DFT results

monoclinic Ta2VC3 (C2/m)
functional: r2SCAN
V/N: 10.5 Å³/atom

Ba8Au2Zn (P1)
functional: r2SCAN
V/N: 48.4 Å³/atom

orthorhombic TiMoB4 (Immm)
functional: r2SCAN
V/N: 8.6 Å³/atom

orthorhombic Sr3In4Ge4 (Immm)
functional: r2SCAN
V/N: 26.9 Å³/atom